crystal  space group  system  theory  remark  result
Si(111), with one OH on each top Si atom, after replacing 2.6 OH per nm² by F  -  removal of one surface atom as SiF(g), 1.15 nm² cell  r2SCAN+rVV10  not checked against measurements; an upper bound  E_removal (easiest site found, any ligands from the surface) 6.16 eV
amorphous HfO2 with 6.7 F atoms/nm²  -  N atom (bonded to 3 H, and to Hf of the surface; donating an H bond to F) of intact adsorbed NH3, areal coverage of 0.84 per square nanometer  HSE06 ΔSCF on r2SCAN+rVV10 geometries  not checked against measurements; one small patch, and a learned potential made the glass; the surface is metastable, as it has a lower form; a bond of the surface opens  ΔBE(N 1s) vs. gas-phase NH3 (reference N bonded to 3 H) 0.94 eV
alpha-cristobalite SiO2 (101) surface carrying 4.9 × 10¹⁴ single silanols/cm²  -  band of the Si-O stretch of OH bonded to Hf and Si (one mode per cell) at the reacting site after the step Hf-O-H* + HfCl4 → Hf-O-HfCl3* + HCl (earlier: HfCl4 binds at O-H and loses Cl as HCl, then H2O replaces the grafted group's Cl with OH, releasing HCl (three times)), computational cell 1.6 nm² in area  PBEsol  such values missed their lab check in r2SCAN+rVV10; the product may have lower forms; less sure, as it couples to atoms that were held  ν̃_harm 803 cm^-1
amorphous oxide of In and Ga in the atomic ratio 1:5  -  O atom (bonded to 1 In and 2 Ga; 2.58 Å from the defect) at an O vacancy (charge 0; the missing O was bonded to 2 In and 2 Ga; nearest metals Ga at 1.0 Å, Ga at 2.2 Å, In at 2.2 Å, In at 2.8 Å and Ga at 3.2 Å)  LAK on r2SCAN geometries  such values missed their lab check; a learned potential made the glass  nuclear quadrupole coupling constant C_Q of ¹⁷O 5.66 MHz
amorphous multicomponent oxide with In, Ga and Zn cations in a mole ratio of 1:3:2  -  Ga atom (bonded to 4 O at 1.83 to 1.88 Å), sample 8, generated by quenching, no defect introduced  r2SCAN  such values missed their lab check; a learned potential made the glass  ⁷¹Ga quadrupole coupling C_Q (eQV_zz/h) 11.3 MHz; η (EFG) 0.88
anatase TiO2 (I41/amd) with F on 3.12% of the O sites (1.8×10²¹ cm⁻³)  -  periodic array of neutral dopants, at the undoped r2SCAN lattice, no spin-orbit coupling  LAK on r2SCAN geometries  not checked against measurements  E_F relative to the CB edge (undoped host, rigid bands, equal number of added electrons) 0.437 eV; g(E_F) of the undoped host in the rigid-band model at equal electron concentration 8.8e+21 per eV per cm³
amorphous InGaZnO4 with 6.9 OH per nm²  -  surface O atom (bonded to 2 Ga, and to Sn of the adsorbate; 1.6 Å below the adsorbate-free surface's top heavy atom) beside the adsorbed product of the step O-SnBr3* + H2O → O-SnBr2(OH)* + HBr (earlier: SnBr4 binds at O-H and loses Br as HBr), coverage 0.86 per nm²  HSE06 ΔSCF on r2SCAN+rVV10 geometries  its lab check passed, but had no case like this; one small patch, and a learned potential made the glass; the surface is metastable, as it has a lower form; the product may have lower forms  O 1s core-level binding energy (CLBE, from the surface's pre-adsorption vacuum level, aligned to one measured peak) 535.63 eV; O 1s core-level shift with respect to the substrate line 1.09 eV
H-passivated GaN(000-1)  -  reaction SiH2(g) + H* → SiH3* (insertion in a surface bond) at a surface N atom, 0.75 ML H coverage, 1.05 nm² surface cell  transition-state theory on RPBE//r2SCAN+rVV10  not checked against measurements; a structure isn't fully relaxed  decadic logarithm of the rate per available site in 1/s, from the gas phase over the barrier, at 1 Torr and 900 °C -0.1; decadic logarithm of the rate per available site in 1/s, from the gas phase over the barrier, at 1 Torr and 1100 °C 0.4
bare Co(0001)  -  Br atom (bonded to 3 Co of the surface; one of 3 alike) of reacted SiBr4 (split into BrSi (on Co) and 3 × Br (on Co)), coverage 1.19 per nm²  r2SCAN ΔSCF on r2SCAN+rVV10 geometries  not checked against measurements; other products may be lower  BE(Br 3d5/2) + Φ(adsorbate-free surface) − BE(Br 3d5/2, Br bonded to Si in SiBr4 gas) -2.57 eV; Br 3d5/2 BE shift, initial-state part (adsorbate-free surface WF added, reference: Br bonded to Si in gas-phase SiBr4) 0.28 eV; electronic relaxation part of the work-function-corrected bromine 3d5/2 XPS shift vs. Br attached to Si in SiBr4 vapour (Φ of the adsorbate-free surface added) -2.85 eV
α-Al2O3  R-3c  Ge on Al's site, net spin 0 μB at charge -1 and 1 μB at charge -2  HISS  one charge is never the lowest (negative U); from an extrapolated curve; such barriers missed their lab check, and real ones can be far lower  Marcus barrier for electron capture in charge state -1 0.11 eV
amorphous multicomponent oxide with In, Ga and Zn cations in a mole ratio of 2:1:3  -  Zn atom (neighbours O at 1.89, 1.93, 2.10 and 2.12 Å; nearest metal Zn at 2.89 Å; 2.23 Å from the defect) at an O vacancy holding one H (charge 0; as H on metal; the missing O was bonded to 1 In and 2 Zn; nearest metals Zn at 1.9 Å, In at 2.2 Å, Zn at 2.2 Å, In at 2.8 Å and Zn at 3.1 Å)  r2SCAN  a learned potential made the glass; it may ionize in a larger cell; this form is never the stable one in HSE06  s-projected atomic spin population (PAW sphere) 0.004 electrons; on-site p spin magnetisation within the PAW radius 0.017 electrons; d-projected spin population within the atomic PAW sphere 0.020 electrons
ordered Hf0.5Zr0.5O2  Pc  C_O-Y_Zr associate, polar orthorhombic phase, Hf and Zr in alternate (001) planes, charge 0, spin 1/2, on the O site with 2 Hf and 1 Zr at a mean 2.11 Å, about C1 symmetry, nucleus: Hf with 6 O at 2.09 to 2.38 Å and 1 C at 2.21 Å, 2.21 Å from the atom with the most spin  DD-PBE0 on HSE06 geometries  this charge is never the stable one  net spin within the atom's Voronoi cell 0.064 electrons
monoclinic gallium(III) oxide  -  Mg_Ga-N_O associate, charge +3, spin 1/2, on the O site with 3 Ga at a mean 1.91 Å and the Ga site with 6 O at a mean 2.00 Å, about C1 symmetry, nucleus: O with 1 N at 1.34 Å and 2 Ga at 2.03 to 2.25 Å, 1.34 Å from the atom with the most spin  r2SCAN on HSE06 geometries  in a test radical the isotropic part was over 25% off the all-electron value  isotropic part of the ¹⁷O hyperfine tensor -24.2 MHz; anisotropic ¹⁷O hyperfine coupling constant b (A∥ = a + 2b) -26.2 MHz
TiSi2 (Strukturbericht C54), (101) twin boundary, C on Si site  -  substituting for Si on the boundary plane, one solute atom per 0.80 nm², with a the shortest axis and c the longest  r2SCAN  not checked against measurements; the solute relaxes over 1 Å off that site  segregation energy from its most stable form, off the lattice sites beside an empty Si site, in bulk TiSi2 (negative if bound) -1.58 eV
reconstructed bare β-Si3N4(0001)  -  one impact of a neutral 25 eV Cl atom, at normal incidence, aim 0.1 Å from the highest Si, passing 0.10 Å from Si 0.6 Å beneath the top and 1.66 Å from N at the top, slab at T = 0 K  r2SCAN molecular dynamics  not checked against measurements; one trajectory, not a mean  relaxed depth of the Cl that stays, relative to the highest host atom, positive downward -1.0 angstrom; number of slab bonds broken and not re-formed between the remaining atoms after relaxation 2; number of bonds created between the surviving slab atoms after relaxation 1
cyclic CH2CH2CH2CH2CH adsorbed on the Ir(100) surface  -  -  optB88-vdW//rev-vdW-DF2  the same calculation in rev-vdW-DF2 missed its lab check  formation energy w.r.t. CH4(g) + H2(g) 3.02 eV